Calculated properties

Crystal & Symmetry & System & Functional & Remark & Result \\
\hline
NpCu2Ge2 & I4/mmm & Mn substituting for Cu, 1 in 10 & r2SCAN meta-GGA & doubtful: the cells may be in different spin or electronic states, so their differences needn't come from the stated change & density of states within about 0.4 eV of the Fermi energy 0.374 states/eV per atom; electron spin polarization in an energy window around E$_F$ 14.97 % \\
CaMgCu & P31m & neutral Cu vacancy (next to 6 Ca and 3 Mg), 27-atom cell & DFT-LDA & - & density of states within about 0.4 eV of the Fermi energy 0.642 states/eV per atom \\
La$_6$CoZn$_2$ & P$\bar{6}$2m, no. 189 & cadmium substitutional on zinc (Cd$_{\mathrm{Zn}}$), 1 out of 6 & r2SCAN+SOC & - & density of states within about 0.4 eV of the Fermi energy 1.119 states/eV per atom \\
Nb$_4$O$_5$ & P4$_2$/nmc, no. 137 & selenium substitutional on oxygen (Se$_{\mathrm{O}}$) (site 1 of 2), 1 out of 20 & DFT (PBEsol) & - & density of states within about 0.4 eV of the Fermi energy 0.324 states/eV per atom \\
Sc$_2$Hf$_2$Zr & R$\bar{3}$m, no. 166 & - & DFT (PBEsol) & - & density of states within about 0.4 eV of the Fermi energy 1.460 states/eV per atom \\
NbAu2 & P6/mmm & - & DFT-LDA & - & density of states within about 0.4 eV of the Fermi energy 0.383 states/eV per atom \\
Ta$_4$Mo$_3$Ir & Pmmm, no. 47 & neutral molybdenum vacancy (V$_{\mathrm{Mo}}$) (8-fold site), calculated in a cell of 32 atoms & r2SCAN meta-GGA & - & density of states within about 0.4 eV of the Fermi energy 0.575 states/eV per atom \\
CuAuO$_2$ & I4$_1$22, no. 98 & cadmium substitutional on gold (Cd$_{\mathrm{Au}}$), 1 out of 8 & HSE06 hybrid DFT & doubtful: a missing or small moment may come from starting with too little spin, or none & density of states within about 0.4 eV of the Fermi energy 0.291 states/eV per atom \\
Ca$_2$Ni$_3$GaSi$_4$ & C222, no. 21 & - & mBEEF & - & density of states within about 0.4 eV of the Fermi energy 0.384 states/eV per atom \\
D019 MoCo$_3$ & - & lead substitutional on cobalt (Pb$_{\mathrm{Co}}$), 1 out of 18 & HISS & - & density of states within about 0.4 eV of the Fermi energy 0.393 states/eV per atom; electron spin polarization in an energy window around E$_F$ 10.09 %; total spin magnetic moment of the cell 32.79 Bohr magnetons; largest single-site spin moment (m$_{max}$) 2.195 Bohr magnetons \\
TiGaAl & I4$_1$/amd, no. 141 & neutral titanium-on-aluminum antisite (Ti$_{\mathrm{Al}}$), calculated in a cell of 24 atoms & r2SCAN meta-GGA & - & density of states within about 0.4 eV of the Fermi energy 0.509 states/eV per atom \\
Sr$_2$MgGa$_7$ & P$\bar{4}$m2, no. 115 & neutral gallium vacancy (V$_{\mathrm{Ga}}$) (site 2 of 5), calculated in a cell of 30 atoms & HSE06 hybrid DFT & - & density of states within about 0.4 eV of the Fermi energy 0.246 states/eV per atom \\
SrZnSi & P6$_3$/mmc, no. 194 & - & AM05 & - & density of states within about 0.4 eV of the Fermi energy 0.295 states/eV per atom \\
β-PdCu & - & rhodium substitutional on copper (Rh$_{\mathrm{Cu}}$), 1 out of 16 & r2SCAN meta-GGA & doubtful: the average over energy may be far from the value at the Fermi level itself, and can even change the other way & density of states within about 0.4 eV of the Fermi energy 0.899 states/eV per atom \\
La$_4$Cu$_4$AsP$_3$ & Imm2, no. 44 & - & BEEF-vdW & - & density of states within about 0.4 eV of the Fermi energy 0.636 states/eV per atom \\
Ti5Cu3Al2 & P3m1 & - & SG4 & - & density of states within about 0.4 eV of the Fermi energy 0.858 states/eV per atom \\